According to r2SCAN+U, rhombohedral NbNi5O24P6 (space group R3) has a VB1–VB2 splitting in the spin channel of the VBM of 0.00 eV. At the r2SCAN level, rhombohedral O6Pb2PuRb (space group R3) shows a VB1–VB2 splitting in the spin channel of the VBM of 0.07 eV. According to r2SCAN, orthorhombic Cu2F2O (space group Fddd) has a VB1–VB2 splitting in the spin channel of the VBM of 0.00 eV. At the r2SCAN+rVV10 level, triclinic C14H14B2CuN2O8S4 (space group P-1) shows a VB1–VB2 splitting in the spin channel of the VBM of 1.09 eV and a ΔE to VB top of opposite spin of 0.91 eV. At the r2SCAN+rVV10 level, triclinic Cl8Li2PbRu (space group P-1) shows a VB1–VB2 splitting in the spin channel of the VBM of 0.30 eV. At the r2SCAN+rVV10 level, monoclinic Ba2Rb3Te6U (space group C2/m) shows a VB1–VB2 splitting in the spin channel of the VBM of 0.01 eV. At the r2SCAN+U level, orthorhombic cobalt(III) sulfate (Co2(SO4)3) (space group Pbcn) shows a VB1–VB2 splitting in the spin channel of the VBM of 0.00 eV. According to r2SCAN+rVV10, monoclinic Br4I2TcTl2 (space group C2/m) has a VB1–VB2 splitting in the spin channel of the VBM of 0.01 eV. According to r2SCAN+U, R-phase bismuth ferrite has a VB1–VB2 splitting in the spin channel of the VBM of 0.08 eV. At the r2SCAN+U level, monoclinic CoO6RuSr2 (space group C2/m) shows a VB1–VB2 splitting in the spin channel of the VBM of 0.26 eV. According to r2SCAN, trigonal BaBiO6Pu (space group P-31c) has a VB1–VB2 splitting in the spin channel of the VBM of 0.00 eV. At the r2SCAN+U level, K2FeNpO6 (space group Fm-3m) shows a VB1–VB2 splitting in the spin channel of the VBM of 0.00 eV. At the r2SCAN+U+rVV10 level, CoTcO4Br (space group P-1) shows a VB1–VB2 splitting in the spin channel of the VBM of 0.01 eV. According to r2SCAN+U+rVV10, trigonal Cl6FeMnTl (space group P312) has a VB1–VB2 splitting in the spin channel of the VBM of 0.34 eV. According to r2SCAN, monoclinic Bi2LiNa3O6 (space group C2/m) has a VB1–VB2 splitting in the spin channel of the VBM of 0.03 eV. According to r2SCAN+rVV10, tetragonal Br2Cs2Se2U (space group I4/mmm) has a VB1–VB2 splitting in the spin channel of the VBM of 0.04 eV. At the r2SCAN level, monoclinic Ag2BaF6 (space group C2/c) shows a VB1–VB2 splitting in the spin channel of the VBM of 0.00 eV. At the r2SCAN+U level, MnV4O12 (space group C2) shows a VB1–VB2 splitting in the spin channel of the VBM of 0.09 eV. According to r2SCAN+U, monoclinic Er5Mo2O12 (space group C2) has a VB1–VB2 splitting in the spin channel of the VBM of 0.82 eV. At the r2SCAN+rVV10 level, monoclinic CeGeKSe4 (space group P21) shows a VB1–VB2 splitting in the spin channel of the VBM of 0.00 eV and a ΔE to VB top of opposite spin of 0.96 eV. At the r2SCAN+U level, trigonal O8Rb3V3 (space group P-3m1) shows a VB1–VB2 splitting in the spin channel of the VBM of 0.09 eV. According to r2SCAN+rVV10, monoclinic C8H5NiS5 (space group P21) has a VB1–VB2 splitting in the spin channel of the VBM of 0.00 eV. At the r2SCAN+rVV10 level, monoclinic Br5NaOs (space group C2/c) shows a VB1–VB2 splitting in the spin channel of the VBM of 0.00 eV. According to r2SCAN, K3Cm(AsO4)2 (space group P21/m) has a VB1–VB2 splitting in the spin channel of the VBM of 0.05 eV.